First-principles data

* Na8GeP4 (Fd-3m): r2SCAN+SOC magnitude of the valence-band spin splitting 0.00 meV, spin-splitting parameter α of the valence band 0.00 eV Å, spin splitting of the conduction band 0.00 meV, conduction band spin splitting parameter αc 0.00 eV Å
* CrMnRu4 (Amm2): DFT-r2SCAN elastic modulus c44 124 GPa, elastic modulus c55 100 GPa, elastic modulus c66 127 GPa